Computed values

MgBaSe2 (P4/mmm)
functional: BLYP
remark: doubtful: it includes the strain energy of another functional's geometry
formation energy referenced to the Fm-3m phases of MgSe and BaSe: 279.7 meV atom⁻¹